DFT results

Compound, Space group, Case, Functional, Remark, Result
Al4PtRh3, No. 123, "neutral V_Pt center, 32-atom cell, from the pure elements", PET-OMAD-S (machine-learned potential), doubtful: it relaxed to a cell whose proportions differ from the given one's by over 8%, defect formation enthalpy ΔH_f 1.68 eV
SnHgCu2Se2S2, No. 42, -, BEEF-vdW, doubtful: the gap is so narrow that the bands may be crossed or inverted, computed energy gap 0.02 eV
Ni5Pt3, No. 123, -, DFT-r2SCAN, -, formation energy -0.08 eV atom⁻¹
SnZrS4, No. 4, -, DFT-PBEsol, -, hole effective mass m_h* harmonically averaged over directions 1.172 mₑ; Voigt–Reuss–Hill shear modulus 28.80 GPa; Young's modulus E in the Hill approximation 76.88 GPa; Poisson's ratio ν_H in the Hill approximation 0.335; longitudinal wave velocity of the polycrystalline aggregate 5.152 km s⁻¹
AgCu2Sn3, No. 167, -, r2SCAN+SOC, -, computed energy gap 0.00 eV
AlAg2(100) slab, No. 129, 8.6 Å film, DFT-PBEsol, -, E_vac − E_F 4.22 eV
Ti7Ni6, R-3m, -, DFT-HSE06, -, computed energy gap 0.00 eV
Ni4PdCo(11-20) slab, No. 156, 5.1 Å film, DFT-r2SCAN, -, net magnetic moment μ 0.89 μB/atom
Al2MoTi(010) slab, No. 44, 10.5 Å film, DFT-HSE06, -, density of states N(E) averaged over approximately E_F ± 0.2 eV 0.463 states/eV per atom
Al2Ga3InP6(100) slab, No. 5, 17.6 Å film, r2SCAN+D3(BJ)-ATM, -, E_vac − E_CBM 4.27 eV
In4MnMgS8, No. 160, "Sb_S center (next to 3 In and 1 Mg), 1 in 16", PBEsol+DMFT, not the ground state, highest long-lived on-site d-electron moment in the paramagnetic (PM) phase 4.788 Bohr magnetons; largest instantaneous d-shell moment m_inst 4.810 Bohr magnetons
SnRhTe(110) slab, No. 14, 8.8 Å film, DFT-r2SCAN, -, E_vac − E_CBM 4.78 eV
GeSi5, R3, "neutral Ge vacancy (site 1 of 2), 48-atom cell", DD-r2SCANH, "doubtful: a hybrid seldom loses a moment, so this one has probably kept a false state from its start", total spin moment per cell 0.000 Bohr magnetons; largest single-site spin moment (m_max) 0.000 Bohr magnetons
rock salt GaTe(110) slab, No. 225, 6.1 Å film, DFT-PBEsol, -, E_vac − E_F 4.65 eV
InSbO3(11-20) slab, No. 160, 11.9 Å film, DFT-HSE06, "doubtful: the cells may differ in a second way, such as a distortion that only some of them made, so their differences needn't come from the stated change", "computed direct gap E_g,dir 4.185 eV"
Zn2Co2Ir2TiZr, No. 115, "neutral Ti_Ir center, 32-atom cell, from the pure elements", DFT-PBEsol, -, defect formation enthalpy ΔH_f 2.00 eV
TiZnCu2S4, No. 31, -, PET-OMAD-S (machine-learned potential), -, mean atomic volume 18.4 Å^3/atom
Y2Si2O7, P21/m, "Sn substituting for Y, 1 in 8", DFT-r2SCAN, -, substitutional energy 7.57 eV
GaSiP, No. 8, -, DD-RSH-CAM, -, computed energy gap 1.64 eV
ZnCaAsCl, No. 166, "sheet, 1 layer", optB86b-vdW, -, E_vac − E_CBM 4.11 eV
Cd3ZnTe4, Cm, -, DFT-PBEsol, -, hole effective mass m_h* harmonically averaged over directions 0.178 mₑ
NiCoCuS4, No. 74, "neutral Cu_Ni center, 28-atom cell", DFT-r2SCAN, -, mean outward NN displacement Δr around the defect 0.065 Å; largest displacement magnitude among host-lattice atoms 0.074 Å
Gd2CaO4, No. 227, "neutral V_O center, 28-atom cell", DFT-PBEsol, -, mean outward NN displacement Δr around the defect 0.075 Å; largest displacement magnitude among host-lattice atoms 0.124 Å
MoTaS3Se, No. 160, -, HISS, -, density of states N(E) averaged over approximately E_F ± 0.4 eV 0.301 states/eV per atom